With r²SCAN+U, we obtain for NiTa₂O₆ (P321) (remark: the magnetic order is undecided) a net magnetic moment μ of 0.07 Bohr magnetons per atom.